Calculated properties

Formula, Symmetry, Case, Theory, Remark, Result
TaV2Ni6Mg3, "Cmmm, orthorhombic", -, AM05, -, density of states within about 0.4 eV of the Fermi level 0.789 states/eV per atom
VSn2, P6222, -, PBEsol+DMFT, -, calculated band gap 0.00 eV
MgCd3Se3Te, "P3m1, trigonal", -, DFT-PBEsol, -, density 5.168 g/cm³; mean distance to the nearest neighbour 2.636 Å; lattice constant a 4.361 Å; lattice constant c 14.16 Å; mean distance from the Cd site to its 4 nearest neighbours 2.690 Å
TaMo3Se6Te2, "P3m1, trigonal", -, r2SCAN+D3(BJ), -, formation energy -0.64 eV/atom
RuInSe4, P21/c, -, MACE-MPA-0 (machine-learned potential), doubtful: it relaxed to a cell whose proportions differ from the given one's by over 8%, volume 22.2 Å³/atom
ZrIrAl, P-62m, -, DFT-r2SCAN, doubtful: it includes the strain energy of another functional's geometry, formation energy -1.03 eV/atom
TiNiCo2, P4/mmm, at 7.5 GPa, DFT-PBEsol, -, net magnetic moment 0.38 μB/atom
Co2Pt2Cu3, "C2/m, monoclinic", -, DFT-HSE06, -, density of states within about 0.2 eV of the Fermi level 0.283 states/eV per atom; spin polarisation near the Fermi level -17.13 %; largest spin moment on one atom 2.458 μB
SiGe7, "P-4m2, tetragonal", at 3 GPa, DFT (LDA), -, calculated smallest direct gap 0.485 eV
HfVO4, I-4m2, on the lattice of HfSnO4, r2SCAN+rVV10, -, net magnetic moment 0.17 μB/atom
tetragonal spinel ZnV2O4, -, +3% biaxial strain in the (001) plane, DFT-r2SCAN, -, net magnetic moment 0.00 μB/atom
CrPt6Pb, "P4/mmm, tetragonal", -, optB88-vdW, doubtful: it includes the strain energy of another functional's geometry, formation energy -0.09 eV/atom